Formula, Symmetry, System, Functional, Remark, Defect formation energy [eV]
monoclinic silicon ditelluride, C2/c, "neutral Li interstitial (Li(i)), 36-atom supercell, Te-rich conditions", LDA, doubtful: it includes the strain energy of another functional's geometry, -1.50